Calculated properties

bare C54-phase TiSi2(001), HfCl4 adsorbed on a full inhibitor layer of pyridine (bound by pyridine → C5H4N* + H*; 3.8 per nm²), less one molecule per cell,, surface cell area 1.57 nm² by optB88-vdW//r2SCAN+rVV10 (remark: not checked against measurements; includes a rearrangement of the surface; the slab has a lower form) -> molecular adsorption energy, E(surface + molecule) − E(surface) − E(molecule) -2.07 eV
hydroxylated monoclinic ZrO2(-111) with 4.5 bridging OH nm⁻², HfCl4 adsorbed on a full inhibitor layer of acetic acid (bound by AcOH + OH* → C2H3O2* + H2O; 4.5 per nm²), less one molecule per cell,, surface cell area 1.33 nm² by HSE06-D3(BJ)//r2SCAN+rVV10 (remark: not checked against measurements) -> molecular adsorption energy, E(surface + molecule) − E(surface) − E(molecule) -2.52 eV
clean TiN(100) surface, MoO2Cl2 adsorbed on a full inhibitor layer of pyrrole (bound by pyrrole → C4H4N* + ½ H2; 3.9 per nm²), less one molecule per cell,, surface cell area 1.78 nm² by rev-vdW-DF2//r2SCAN+rVV10 (remark: not checked against measurements) -> molecular adsorption energy, E(surface + molecule) − E(surface) − E(molecule) -3.08 eV
Ru(0001) (clean surface), bis(cyclopentadienyl)nickel adsorbed on a full inhibitor layer of (dimethylamino)trimethylsilane (bound by SiMe3(NMe2) → SiC5H14N* + ½ H2; 1.9 per nm²), surface cell area 1.57 nm² by optB88-vdW//r2SCAN+rVV10 (remark: not checked against measurements) -> molecular adsorption energy, E(surface + molecule) − E(surface) − E(molecule) -0.61 eV
aminated (001) surface of monoclinic HfO2 with bridging NH2 and OH densities of 3.8 and 3.8 nm⁻², respectively, MoCl5 adsorbed, surface cell area 1.06 nm² by optB88-vdW//r2SCAN+rVV10 (remark: not checked against measurements; the adsorbed molecule has a nearly broken bond; the slab has a lower form) -> molecular adsorption energy, E(surface + molecule) − E(surface) − E(molecule) -1.75 eV
disordered RuO2 on Ru(0001) with an OH density of 3.8 nm⁻² (ruthenium native-oxide model), bis(ethylcyclopentadienyl)ruthenium adsorbed on a full inhibitor layer of bis(dimethylamino)dimethylsilane (bound by SiMe2(NMe2)2 + H* → SiC4H12N* + C2H7N; 1.9 per nm²), less one molecule per cell,, surface cell area 1.57 nm² by optB88-vdW//r2SCAN+rVV10 (remark: not checked against measurements; its electronic state is in doubt; one patch of a glass that a learned potential made) -> molecular adsorption energy, E(surface + molecule) − E(surface) − E(molecule) -1.19 eV
Si(100)-(2×1), with one H on each dimer atom, carrying the product of Si-H* + Ru(C6H6)(chd) → Si-Ru(C6H6)(chd·H)*, H2 adsorbed, surface cell area 1.18 nm² by optB88-vdW//r2SCAN+rVV10 (remark: not checked against measurements) -> molecular adsorption energy, E(surface + molecule) − E(surface) − E(molecule) -0.11 eV
bare Cu(111), RuO4 adsorbed on a full inhibitor layer of butyltrihydroxysilane (bound by Si(nBu)(OH)3 → SiC4H11O3* + ½ H2; 5.4 per nm²), less one molecule per cell,, 1.48 nm² cell by r2SCAN+rVV10 (remark: not checked against measurements; includes a rearrangement of the surface; it binds more strongly between the inhibitors; the reference layer relaxed to a lower form) -> molecular adsorption energy, E(surface + molecule) − E(surface) − E(molecule) -0.80 eV
clean a-Al2O3 surface, bis(cyclopentadienyl)ruthenium adsorbed, surface cell area 1.11 nm² by ωB97M-V//r2SCAN+rVV10 (remark: not checked against measurements; includes a rearrangement of the surface; one patch of a glass that a learned potential made) -> molecular adsorption energy, E(surface + molecule) − E(surface) − E(molecule) -1.30 eV
amorphous Si3N4 with surface densities of 4.3 NH2 and 4.3 NH per nm², tetrakis(dimethylamido)hafnium adsorbed on a full inhibitor layer of (3-aminopropyl)triethoxysilane (bound by APTES → SiC9H22NO3* + H*; 1.7 per nm²), surface cell area 1.16 nm² by optB88-vdW//r2SCAN+rVV10 (remark: not checked against measurements; one patch of a glass that a learned potential made; the reference layer relaxed to a lower form; the slab has a lower form) -> molecular adsorption energy, E(surface + molecule) − E(surface) − E(molecule) -1.28 eV
bare Mo(110), MoF6 adsorbed on a full inhibitor layer of bis(dimethylamino)dimethylsilane (bound by SiMe2(NMe2)2 → SiC6H17N2* + ½ H2; 2.0 per nm²), 1.54 nm² cell by r2SCAN+rVV10 (remark: not checked against measurements; the adsorbed precursor is ionized, so this holds only at about one per cell) -> molecular adsorption energy, E(surface + molecule) − E(surface) − E(molecule) -2.65 eV
non-crystalline SiO2 with 4.1 surface OH groups per square nanometer, H2 adsorbed on a full inhibitor layer of butyl(dimethylamino)dimethylsilane (bound by SiMe2(nBu)(NMe2) + H* → SiC6H15* + C2H7N; 2.1 per nm²), surface cell area 1.45 nm² by r2SCAN+rVV10 (remark: this method missed its lab check on layers' densities and losses; one patch of a glass that a learned potential made; the slab has a lower form) -> molecular adsorption energy, E(surface + molecule) − E(surface) − E(molecule) -0.03 eV
Ge(100) (2×1) reconstructed surface with every dimer atom capped by one H, MoCl5 adsorbed, surface cell area 1.28 nm² by rev-vdW-DF2//r2SCAN+rVV10 (remark: not checked against measurements; an electron probably moves on adsorption) -> molecular adsorption energy, E(surface + molecule) − E(surface) − E(molecule) -0.86 eV
bare WC(0001), ending in W, tricarbonyl(trimethylenemethane)ruthenium adsorbed on a full inhibitor layer of aniline (bound by aniline → C6H6N* + ½ H2; 3.4 per nm²), less one molecule per cell,, 0.88 nm² cell by optB88-vdW//r2SCAN+rVV10 (remark: not checked against measurements; the layer has a lower form) -> molecular adsorption energy, E(surface + molecule) − E(surface) − E(molecule) -1.70 eV
a-MoO3 with 4.1 OH/nm² (Mo native oxide model), bis(ethylcyclopentadienyl)ruthenium adsorbed on a full inhibitor layer of butylphosphonic acid (bound by BuPO3H2 + OH* → PC4H10O3* + H2O; 3.4 per nm²), surface cell area 1.46 nm² by optB88-vdW//r2SCAN+rVV10 (remark: not checked against measurements; one patch of a glass that a learned potential made) -> molecular adsorption energy, E(surface + molecule) − E(surface) − E(molecule) -1.06 eV
bare W(110), ZrCl4 adsorbed on a full inhibitor layer of aniline (bound by aniline → C6H6N* + ½ H2; 2.7 per nm²), 1.48 nm² cell by optB88-vdW//r2SCAN+rVV10 (remark: not checked against measurements) -> molecular adsorption energy, E(surface + molecule) − E(surface) − E(molecule) -0.80 eV